DFT results

With AMSET without the carriers' screening of phonons (r2SCAN's bands fitted to HSE06's, with spin-orbit coupling), we obtain for ordoñezite (zinc antimonate) a fraction of electron scattering due to polar phonons in the pure crystal at 900 K of 98 %, an n-type power factor anisotropy at 900 K (AMSET, best-axis peak over worst-axis value at the same doping) of 1.2, an AMSET-calculated best-axis power factor (PF) at 900 K, maximized over electron concentration of 3.1 μW/(cm K²), an electrical conductivity σ calculated with AMSET for 10¹⁹ cm⁻³ electron doping at 900 K of 29 S/cm and a μe (n = 10¹⁹ cm⁻³, 900 K, AMSET) of 18 cm²/(V s). Calculations on PrTiN2 (praseodymium titanium nitride) in No. 59 with anisotropic Eliashberg theory in r2SCAN yield an anisotropic Eliashberg Tc (r2SCAN, with any spin-orbit correction) of 12.8 K. With phonons alone in r2SCAN, at 300 K, we obtain for Hf2GaSi in Amm2 a r2SCAN electron mean free path at 300 K of 9.0 nm. Calculations on Ba4OF6 in No. 137 with r²SCAN yield a lattice thermal conductivity along the a axis at 300 K from the Boltzmann transport equation with r2SCAN of 4.31 W/(m K), a lattice thermal conductivity along the b axis at 300 K (BTE, r2SCAN) of 4.31 W/(m K), a lattice thermal conductivity κL in the c direction at 300 K from the phonon BTE with the r2SCAN functional of 3.71 W/(m K), a Λ at κ_cum/κL = 0.5 (r2SCAN phonon BTE, 300 K) of 53.7 nm, a lattice contribution to the thermal conductivity at 300 K (directional average, single isotope per element, r2SCAN + BTE) of 4.12 W/(m K) and a four-phonon contribution to the total scattering rate of heat-carrying phonons at 300 K (BTE, r2SCAN) of 5.9 %. With Boltzmann equation in r2SCAN+rVV10, we obtain for InSnBr3 (indium tin bromide) in No. 161 a ⟨Γ/ω⟩ (phonon BTE, r2SCAN, 300 K) of 48.37 %. Calculations on the (11-20) surface plane of Y-Mg-Zn compound Y2MgZn3 in No. 164 with r²SCAN yield a work function Φ of 3.8 eV. With AMSET without the carriers' screening of phonons (r2SCAN's bands fitted to HSE06's, with spin-orbit coupling), we obtain for CdCu2GeSe3S in No. 8 a fraction of hole scattering due to polar phonons in the pure crystal at 600 K of 95 %, a thermoelectric power factor (PF) anisotropy ratio, best/worst axis, with hole doping optimized for the best axis (AMSET, T = 600 K) of 1.2, a doping-optimised p-type AMSET power factor along the most favourable axis at 600 K of 29.4 μW/(cm K²), a p-type conductivity at p = 10¹⁹ cm⁻³ and 600 K (AMSET) of 48 S/cm and a hole mobility at p = 10¹⁹ cm⁻³ and 600 K (AMSET) of 30 cm²/(V s). With linear response in r2SCAN, we obtain for the Tm-Zn compound Tm2Zn17 in No. 166 an electron-phonon coupling parameter λel-ph of 0.30.